DFT results

Q: What does DFT-LDA give for B4NP2As [Cm]?
A: The electronic DOS in a window of about ±0.2 eV centered on the Fermi energy is 0.058 states/eV per atom.